compound & symmetry & system & functional & remark & result & expt. \\
\hline
silicon & - & Al interstitial & DFT-HSE06 & further charges may be stable & (+2/+1) double donor level above the valence band 0.21 eV; (+2/+1) double donor level below the conduction band 0.94 eV; (+1/0) donor level above the valence band 1.12 eV; (+1/0) donor level below the conduction band 0.03 eV & Si (Fd-3m): defect level above the valence band 0.17 eV (for Al, interstitial Al, tetrahedral site, double donor (+/++), approximate, DLTS and EPR), defect level above the valence band 0.17 eV (for Al, donor, interstitial, after irradiation) \\
tetragonal bismuth oxychloride & P4/nmm & Sn on the Bi site & r²SCAN+rVV10 with HSE06 band edges & further charges may be stable & (+1/−1) transition level above the valence band 2.03 eV; (+1/−1) transition level below the conduction band 1.55 eV & - \\